When HfTi2Cr2N5 (R3m) (+2.4% biaxial strain in the (0001) plane, other dimensions held) is calculated with r2SCAN+rVV10, the average DOS within approximately ±0.2 eV of the Fermi level is 0.277 states/eV per atom, the spin polarisation near the Fermi level is -6.85 % and the maximum local spin moment is 2.587 μB.
We ran SCAN on Ta2Mo2CN3 (P3m1) (+1% uniaxial strain along [0001]) and found that its average DOS within approximately ±0.2 eV of the Fermi level is 0.314 states/eV per atom.
We ran r2SCAN-L on cubic GaTi3C (#221) and found that its average DOS within approximately ±0.2 eV of the Fermi level is 0.617 states/eV per atom.
When Sb (Im-3m) (at 1 GPa) is calculated with GW (G0W0@PBE), the average DOS within approximately ±0.2 eV of the Fermi level is 0.598 states/eV per atom and the ⟨v_F⟩ is 14.78 10⁵ m/s.
When tetragonal InCoTiHf (#99) (+2% uniaxial strain along [110]) is calculated with PBEsol, the average DOS within approximately ±0.2 eV of the Fermi level is 1.199 states/eV per atom, the ⟨v_F⟩ is 2.131 10⁵ m/s, the maximum local spin moment is 0.000 μB, the energy relative to the unstrained structure is 0.423 meV/atom and the σ (uniaxial, tension positive) is 1.036 GPa.
We ran WC on hexagonal CuPdCo4 (#174) (+1.6% uniaxial strain along [11-20]) and found that its average DOS within approximately ±0.2 eV of the Fermi level is 0.926 states/eV per atom, its spin polarisation near the Fermi level is -68.93 % and its maximum local spin moment is 1.771 μB.
When trigonal Nb3S4Se2 (#156) (on the lattice of Re3S4Se2) is calculated with rev-vdW-DF2, the average DOS within approximately ±0.2 eV of the Fermi level is 0.949 states/eV per atom.
We ran HSE06 on monoclinic Rh3Te4 (#12) and found that its average DOS within approximately ±0.2 eV of the Fermi level is 0.277 states/eV per atom.